Calculated properties

* trigonal Sn$_2$TiS$_6$ (space group P$\bar{3}$1m, #162): LDA atomic volume 20.3 Å3/atom